Simulation summary

Formula  Symmetry  Case  Theory  Remark  Result
α-cristobalite SiO₂(101) surface with 4.9 single silanol groups per nm²  -  Ga atom (bonded to 3 F, and to O of the surface) of intact adsorbed GaF3, adsorbate coverage of 0.61 per nm²  PBEsol ΔSCF on r2SCAN+rVV10 geometries  its lab check passed, but had no case like this; its calibration, in a metal, may not carry over  Ga 2p3/2 core-level binding energy (CLBE, from the surface's pre-adsorption vacuum level, aligned to one measured peak) 1124.63 eV
the aqueous cleavage of the Si-Si bond of SiH2(OH)-SiH3 (a cluster model of silicon) by water  -  3 further explicit waters, in pure water, direct path with no adduct  r2SCAN-D4/SMD//B3LYP-D4  this method missed its lab check; the change with temperature is unreliable  log₁₀(k_TST/s⁻¹) per bond (pure H₂O, 80 °C) -3.0; log₁₀(k_TST/s⁻¹) per bond (pure H₂O, 160 °C) -1.4
bimolecular oxidative-addition reaction between Pt(CH₃)₂(CO)₂(g) and H₂(g) producing PtH₂(CH₃)₂(CO)₂(g)  -  -  transition-state theory with Eckart tunneling on ωB97M-V//ωB97X-D3(BJ)  this method missed its lab check on rates; may be far slower at low pressure  log10 of the high-pressure-limit rate constant (cm³ molecule⁻¹ s⁻¹) at 100 °C -27.9; log10 of the high-pressure-limit rate constant (cm³ molecule⁻¹ s⁻¹) at 200 °C -24.6; log10 of the high-pressure-limit rate constant (cm³ molecule⁻¹ s⁻¹) at 300 °C -22.4; log10 of the high-pressure-limit rate constant (cm³ molecule⁻¹ s⁻¹) at 400 °C -20.9
surface-bound SiClN(CH₃)₂ on silicon-terminated NbSi₂(101̄2)  -  -  RPBE//rev-vdW-DF2  the same calculation in rev-vdW-DF2 missed its lab check  formation energy with gas-phase CH₄, NH₃, SiH₄, HCl and H₂ molecules as reference 0.98 eV
amorphous Ga-Zn oxide (Ga:Zn = 1:2)  -  O atom (bonded to 4 Zn; 2.80 Å from the defect) at interstitial H (charge +1; as a hydroxyl; nearest metals Zn at 2.5 Å, Zn at 2.5 Å, Zn at 2.5 Å, Zn at 2.9 Å and Ga at 2.9 Å)  HSE06 on r2SCAN geometries  such values missed their lab check; a learned potential made the glass  ¹⁷O quadrupole coupling C_Q (eQV_zz/h) -2.52 MHz
amorphous Ga-Zn oxide (Ga:Zn = 1:1)  -  Zn atom (neighbours O at 1.93, 1.94, 1.96 and 2.28 Å; nearest metal Zn at 2.84 Å; 2.06 Å from the defect) at an O vacancy (charge +1; the missing O was bonded to 1 Ga and 3 Zn; nearest metals Zn at 1.9 Å, Zn at 2.0 Å, Zn at 2.1 Å, Ga at 2.1 Å and Ga at 3.2 Å)  LAK on r2SCAN geometries  a learned potential made the glass; this form is never the stable one in HSE06  s-channel spin population in the atom's projector augmented-wave sphere 0.012 electrons; p-projected spin density integrated over the atomic PAW sphere 0.014 electrons; n_d↑ − n_d↓ in the atom's PAW sphere 0.008 electrons
4H-silicon carbide  -  N_C-Fᵢ pair, 4H polytype, charge +1, spin 1/2, on the quasi-cubic site of C, about Cs symmetry, nucleus: N with 3 Si at 1.79 to 1.91 Å and 1 F at 1.95 Å, part of the defect and with the most spin  r2SCAN on HSE06 geometries  this charge is never the stable one  ¹⁴N nuclear quadrupole coupling constant 2.39 MHz; local spin population from Voronoi analysis 0.613 electrons
gas-phase reaction ZnHCl → ZnH + Cl  -  -  ωB97M-V//PBE0-D3(BJ)  -  bond dissociation enthalpy at 298 K 456.2 kJ mol⁻¹; Δ_rG (298 K, 1 bar) 419 kJ mol⁻¹; Δ_rG (500 K, 1 bar) 394 kJ mol⁻¹; Δ_rG (700 K, 1 bar) 368 kJ mol⁻¹
the gas-phase dissociation IrCl(CO)⁻ → IrCl⁻ + CO  -  -  ωB97M-V//ωB97X-D3(BJ)  not checked against measurements; a ground state's spin is unsure  dissociation energy (T = 0 K) 3.77 eV
non-crystalline In–Ga–Zn oxide with [In]:[Ga]:[Zn] = 1:2:1  -  O atom (bonded to 2 Ga and 1 Zn; 2.54 Å from the defect) at an O vacancy holding one H (charge +1; as H on metal; the missing O was bonded to 3 Ga; nearest metals Ga at 1.9 Å, Ga at 2.3 Å, Ga at 2.3 Å, Zn at 2.5 Å and Ga at 3.4 Å)  r2SCAN  not checked against measurements; a learned potential made the glass; without the cell's charged background, about 0.2 eV higher per unit of positive charge; with the core hole its sign may differ  initial-state O 1s core-level binding energy shift relative to the O average in the defect-free film 0.35 eV; initial-state chemical shift of the O 1s XPS binding energy from the same atom's defect-free value 0.24 eV
wurtzite aluminum nitride  P6₃mc  Hᵢ defect, spin magnetic moments of 0 and 1 μB in charge states +1 and 0, respectively, metastable in charge state 0  HSE06  one charge is never the lowest (negative U); from an extrapolated curve; such barriers missed their lab check, and real ones can be far lower  E_b,n (classical, CC diagram, q = +1 before capture) 0.15 eV; activation barrier for capture of an electron at charge +1, Marcus model 0.16 eV; activation barrier for capture of a hole at charge 0, Marcus model 1.95 eV
ZnTe  F-43m  interstitial W  DD-RSH-CAM  a lower state may be missing; this method missed its lab check on levels  no-phonon line energy for hole trapping by the defect in charge state 0 1.69 eV; d_FC (hole capture, initial charge state 0) 0.22 eV; average phonon energy for hole capture in charge state 0 18 meV; lower limit on the Huang–Rhys factor for hole capture by a center of charge 0 12.2; classical nonradiative hole-trapping barrier (defect charge 0 before capture) 2.49 eV; vertical emission energy for radiative hole capture by the 0 state 1.47 eV